Simulation summary

TASK on r²SCAN geometries run on 3C-SiC (F-43m) with Mg on 3.12% of the Si sites (1.5×10²¹ cm⁻³), periodic array of neutral dopants, at the undoped r2SCAN lattice, no spin-orbit coupling (remark: not checked against measurements; its carriers are neither clearly free nor bound; the valence band edge is ill-defined) finished: theoretical mean energy of the second-lowest minority-spin impurity band in the gap (above the valence band edge) = 0.50 eV, theoretical bottom of the second-lowest minority-spin impurity band in the gap (above the valence band edge) = 0.42 eV, theoretical top of the second-lowest minority-spin impurity band in the gap (above the valence band edge) = 0.58 eV, filling of the second-lowest minority-spin impurity band in the gap = 3 %, share on Mg of the second-lowest minority-spin impurity band in the gap = 4 %, share on Mg's neighbors of the second-lowest minority-spin impurity band in the gap = 42 %